According to HSEsol, Hf2Te3SCl4 [#8] has a calculated direct band gap of 1.571 eV.
According to RPA@r2SCAN, HfTaAl [#194] has a ΔE_f of -0.24 eV/atom.